Formula, System, Theory, Remark, Forward activation barrier from the adsorbed reactant [eV], Reverse activation energy relative to the separately adsorbed products [eV], "E_TS(covered) − E_TS(clean), both relative to the gas phase [eV]"
surface reaction HCOOH_ads → CHOH_ads + O_ads on Ir(111) with 2.9 × 10¹⁴ cm⁻² of preadsorbed CH2CHCH2, 1.03 nm² cell, rev-vdW-DF2, this method missed its lab check on clean surfaces' barriers, 0.92, 0.72, 0.12